| Compound | Symmetry | Theory | V/N [A^3/atom] |
|---|---|---|---|
| zinc-blende GaSb | F-43m | DFT (PBE) | 29.9 |
| zincblende GeSi | F-43m | GFN1-xTB (tight binding) | 23.1 |